| formula | case | method | remark | q for all E_F within the Si band gap [e] |
|---|---|---|---|---|
| O dangling bond (backed by one Si) with added H near the interface of SiO2 on Si(001) (model 4) | a-SiO2 side of interface 1, d = 7.4 Å | r2SCAN | one site in one model; shallow levels aren't counted; a lower structure may be missing | 0.00 |